Computed values

Q: What does r2SCAN+rVV10 with HSE06 band edges give for a fluorine atom occupying a selenium lattice site (F_Se) in Bi2Se3 in C2/m, monoclinic (site 4i at 0.43 0 0.14, in the growth that favours it most)?
A: The formation energy (EF = Eg/2) is 0.41 eV.

Task: estimate the r²SCAN result for the (10-2) facet of BaTeO4 in P21/c, monoclinic (BaO-terminated, with O beneath, from the bulk band edges).
Answer: electron affinity 2.50 eV

Q: What does r²SCAN give for a neutral Al vacancy in CaAlTaO5 in C2/c (Al-rich)?
A: The formation energy before relaxation is 13.83 eV and the change in total magnetic moment is 1 Bohr magnetons.

Q: What does r²SCAN give for the (11-20) facet of Ca3IrIn3Sn2 in P-62m, hexagonal (terminated by a half-occupied layer of In, with 2 Ca beneath)?
A: The vacuum work function is 2.58 eV.

Task: estimate the r2SCAN+rVV10 with HSE06 band edges result for antisite aluminum on the calcium sublattice (Al_Ca) in CaAl2Te4 in P4/nbm, tetragonal (in the growth that favours it most).
Answer: formation energy at the VBM for charge state +1 0.90 eV, formation energy at the VBM for charge state 0 1.69 eV and formation energy at the VBM for charge state -1 2.69 eV

Q: What does HSE06 give for a random solid solution of In0.5Ga0.5TaO4 in P2/c, monoclinic?
A: The separation between the VBM and the conduction-band edge close to wave vector (0.29, 0.49, 0.35) is 5.44 eV and the Eg to the CB edge at the BZ-boundary k-point (0, 0.5, 0) is 5.60 eV.

Task: estimate the r2SCAN+rVV10 result for the (001) surface of CH5B9Br5Cs in P4/nmm (ending in half a plane of Cs over Br).
Answer: outward displacement of the outermost Cs atoms relative to the slab centre -0.50 Å

Q: What does r2SCAN+rVV10 with HSE06 band edges give for N on Te's site in SiAsTe3 in R-3 (in the growth that favours it most)?
A: The formation energy (EF = Eg/2) is 2.91 eV.

Task: estimate the r²SCAN result for the (10-11) facet of Sr3(AsO4)2 in R-3m, rhombohedral (terminated by a half-occupied layer of Sr, with Sr and O beneath).
Answer: energy of filled surface states above the top of the valence band 0.28 eV and direction-averaged surface stress (tensile positive) 0.3 N/m

Task: estimate the r²SCAN result for the (101) facet of Bi4Ta2O11 in P-1, triclinic (terminated by 2 O (out of BiO2), with Bi (out of BiO2) and Bi beneath).
Answer: direction-averaged surface stress (tensile positive) 0.7 N/m

Q: What does r²SCAN give for the (211) facet of CoP3 skutterudite (P-terminated, with a half-occupied layer of Co and P beneath)?
A: The vacuum work function is 4.97 eV.

Task: estimate the HSE06 result for a phosphorus atom occupying a sulfur lattice site (P_S) in 2H-ZnS.
Answer: (1+/2+) double donor level above the valence band 0.02 eV, (1+/2+) double donor level below the conduction band 3.42 eV, (0/1+) donor level above the valence band 0.41 eV, (0/1+) donor level below the conduction band 3.02 eV, (1-/0) acceptor level above the valence band 0.89 eV and (1-/0) acceptor level below the conduction band 2.55 eV
Measurements on ZnS (phase not stated) find a defect level above the valence band of 550 meV (for P, acceptor).

Task: estimate the r2SCAN with HSE06 band edges result for KAgO in I4/mmm, tetragonal (remark: only lower bounds).
Answer: p-type limit of EF − EV 0.19 eV and n-type Fermi-level limit below the conduction band edge 0.01 eV

Q: What does r²SCAN give for the (010) facet of olivine LiMgAsO4 (terminated by a half-occupied layer of Li, with O beneath, from the bulk band edges)?
A: The electron affinity is 2.82 eV.

Task: estimate the r²SCAN result for the phosphorus–nitrogen complex (P_In–N_P) in cubic InP in F-43m, cubic.
Answer: lowest calculated energy vs. the NN pair (charge +2, separation 4.9 Å) -0.25 eV

Q: What does r2SCAN+rVV10 with HSE06 band edges give for N on Te's site in CsAg5Te3 in P42/mnm (site 8i at 0.18 0.61 0, in the growth that favours it most) (remark: further charges may be stable)?
A: The formation energy at the VBM for charge state +1 is 5.27 eV and the formation energy at the VBM for charge state -1 is 5.00 eV.

Q: What does r2SCAN+rVV10 with HSE06 band edges give for the oxygen vacancy (V_O) in C14H11LiO4 in P-1, triclinic (site 2i at 0.34 0.66 1.0, in equilibrium with the phases into which the crystal would decompose) (remark: further charges may be stable)?
A: The formation energy (EF = Eg/2) is 0.66 eV.

Task: estimate the r2SCAN with HSE06 band edges result for an aluminum atom occupying a magnesium lattice site (Al_Mg) in MgZn7O8 in P3m1, trigonal.
Answer: (0/1+) donor level above the valence band 2.77 eV and (0/1+) donor level below the conduction band 0.04 eV

Q: What does r²SCAN give for the (001) surface of Na2AgAs in Cmcm (ending in half a plane of Na2As over Ag)?
A: The surface formation energy is 0.58 J m⁻².

Q: What does r²SCAN give for F migration by the interstitial mechanism in SiGe (ordered zinc-blende, charge +1) (remark: At the lowest form or the saddle a carrier is only weakly bound, and spreads over much of the supercell; not checked against measurements)?
A: The migration energy barrier for 3D percolation is 1.07 eV.

Task: estimate the r2SCAN+U result for the (001) facet of SrZnNi(PO4)2 in P-1, triclinic (Sr-terminated, with O beneath).
Answer: energy of filled surface states above the top of the valence band 0.10 eV, E_CBM − ESS (lowest unoccupied surface state) 0.20 eV and direction-averaged surface stress (tensile positive) 0.2 N/m

Q: What does HSE06 give for the magnesium–fluorine complex (Mg_Hf–F_O) in HfZrO4 in Pc, monoclinic (an ordered alloy) (remark: the host may rearrange around F_O–Mg_Hf(+1))?
A: The magnetic moment (q = +1) is 0 Bohr magnetons.

Task: estimate the r²SCAN result for the (001) facet of B19 TiPt in Pmma, orthorhombic (Pt-terminated, with Ti beneath).
Answer: direction-averaged surface stress (tensile positive) 0.3 N/m

Task: estimate the r²SCAN result for an isolated Si impurity in CaZn2 in P63/mmc, hexagonal (remark: it replaces Zn; with a chemical potential of -0.34 eV for the replaced atom).
Answer: enthalpy of dissolution of the solute from its elemental form -0.60 eV